First-principles data

transition-state theory on rev-vdW-DF2//r2SCAN+rVV10 run on hydroxylated monoclinic ZrO2(-111), with 4.5 bridging OH per nm², reaction MoCl5 → MoCl4* + Cl* at a full inhibitor layer of acetylacetone (enol) (bound by Hacac + OH* → C5H7O2* + H2O; 3.0 per nm²), less one molecule per cell,, 1.33 nm² cell, gas at 10 Pa (remark: not checked against measurements; an unconfirmed saddle; the reference layer relaxed to a lower form; with estimated vibrations) finished: log10 k_r (reverse reaction, k_r in s⁻¹) at 400 °C = 10.2, base-10 logarithm of the per-site forward rate in s⁻¹ at 400 °C, assuming no reverse reaction = 4.1